[r2SCAN on r2SCAN+rVV10 geometries] α-cristobalite SiO2(101) surface with 4.9 single silanol groups per nm², adsorbed product of the step O-Hf(NEtMe)3* + glycol → O-Hf(NEtMe)2(OCH2CH2OH)* + HNEtMe (earlier: Hf(NEtMe)4 binds at O-H and loses NEtMe as HNEtMe), θ = 0.61 nm⁻² (remark: the product may have lower forms): ΔE_vac relative to the adsorbate-free surface = -0.71 eV
[r2SCAN on r2SCAN+rVV10 geometries] amorphous HfO2 with 6.7 OH per nm², reacted CO2 (turned into CHO3 (with OH from the slab, on Hf)), coverage 0.84 per nm² (remark: one small patch, and a learned potential made the glass; other products may be lower): ΔE_vac relative to the adsorbate-free surface = 0.48 eV
[r2SCAN on r2SCAN+rVV10 geometries] bare, unpassivated (0001) surface of the α polymorph of Al2O3, intact adsorbed Si(OEt)4, θ = 0.73 nm⁻²: ΔE_vac relative to the adsorbate-free surface = -1.10 eV
[r2SCAN on r2SCAN+rVV10 geometries] Cl–Si(100)(2×1) with one Si–Cl bond per dimer atom, reacted HfCp2Me2 (split into C11H13ClHf (with Cl from the slab, with no bond to the surface) and CH3 (on Si)), θ = 0.85 nm⁻² (remark: other products may be lower): ΔE_vac relative to the adsorbate-free surface = -0.40 eV
[r2SCAN on r2SCAN+rVV10 geometries] bare, unpassivated (-111) surface of the monoclinic polymorph of ZrO2, adsorbed product of the step MoO2Cl2 → MoO2Cl* + Cl*, θ = 0.75 nm⁻² (remark: the product may have lower forms): ΔE_vac relative to the adsorbate-free surface = 0.36 eV
[r2SCAN on r2SCAN+rVV10 geometries] amorphous InGaZnO4 with a surface OH density of 6.9 nm⁻², reacted MeOH (split into CH3O (on Ga) and H (on O)), θ = 0.86 nm⁻² (remark: one small patch, and a learned potential made the glass; the surface is metastable, as it has a lower form; other products may be lower): ΔE_vac relative to the adsorbate-free surface = 0.03 eV
[r2SCAN on r2SCAN+rVV10 geometries] amorphous Si3N4 with 4.3 NH2 and 4.3 NH per nm², intact adsorbed ZrCp(NMe2)3, coverage 0.86 per nm² (remark: one small patch, and a learned potential made the glass; the surface is metastable, as it has a lower form; partly dissociated, with a bond stretched by over 18%; a bond of the surface opens): ΔE_vac relative to the adsorbate-free surface = -0.46 eV
[r2SCAN on r2SCAN+rVV10 geometries] Si0.5Ge0.5(100)(2×1) surface with one hydrogen atom bonded to each end of every dimer, reacted CF3COOH (turned into C2H2F3O2 (with H from the slab, on Si)), θ = 0.82 nm⁻² (remark: one random arrangement of the alloy; other products may be lower): ΔE_vac relative to the adsorbate-free surface = 0.32 eV
[r2SCAN on r2SCAN+rVV10 geometries] clean MgO(100) slab, intact adsorbed SiH3(NiPr2), θ = 0.71 nm⁻²: ΔE_vac relative to the adsorbate-free surface = 0.21 eV